Calculations on the (110) surface plane of CuInNbRh in No. 216 (d_slab = 11.1 Å) with r²SCAN yield an average nearest-neighbour interatomic distance of 2.639 Å, a height difference between the highest and lowest nuclei in the film of 9.299 Å and a shortest interatomic distance d_min of 2.559 Å.